formula; space group; theory; remark; result; expt.
O₄SrW; R3̄m; PBEsol+U; -; "lowest optical-branch frequency at the BZ center (negative for an imaginary mode) -192.6 cm⁻¹; mean high-frequency relative permittivity 7.218; directionally averaged long-wavelength refractive index 2.687; linear birefringence (e-ray index minus o-ray index) -0.539"; O4SrW (I41/a): refractive index 1.8618 (at 589 nm, in the basal plane)
ordered Au₅Sn₀.₅Ge₀.₅; P1̄; PET-OMAD-S (machine-learned potential); -; cell volume per atom 17.5 A^3/atom; -
Na2SnGeCl6; R3; r2SCAN50; -; calculated band gap Eg 7.07 eV; -
Se₄SnZn₃; I4̄2m; PET-OMat-S (machine-learned potential); without LO-TO splitting; highest optical phonon frequency at Γ 199 cm⁻¹; -